First-principles data

| Formula | System | Method | Remark | Result |
|---|---|---|---|---|
| free-standing (100) slab of tetragonal (P42/nmc) HfO2 with 8 cation layers | Miller indices referred to a 3.6 × 3.6 × 5.2 Å cell, 1 H2O adsorbed per 37 Å² surface cell on each side | r²SCAN+rVV10 | not checked against measurements; it may have no barrier to the lower form; sensitive to the arrangement of H; only metastable | mean bond length in cation layer 1 (counted from the face with the higher vacuum level) 2.075 Å; mean bond length in cation layer 2 (counted from the face with the higher vacuum level) 2.114 Å; mean bond length in cation layer 3 (counted from the face with the higher vacuum level) 2.168 Å; mean bond length in cation layer 4 (counted from the face with the higher vacuum level) 2.145 Å; mean bond length in cation layer 5 (counted from the face with the higher vacuum level) 2.147 Å; mean bond length in cation layer 6 (counted from the face with the higher vacuum level) 2.129 Å |
| a free-standing (001) film of 6 cation layers cut from monoclinic (P21/c) ZrO2 | with 1 × (O replaced by NH) on each face per 27 Å² cell | r²SCAN+rVV10 | not checked against measurements | mean bond length in cation layer 1 (counted from the surface, mean of both faces) 2.088 Å; mean bond length in cation layer 2 (counted from the surface, mean of both faces) 2.133 Å; mean bond length in cation layer 3 (counted from the surface, mean of both faces) 2.138 Å |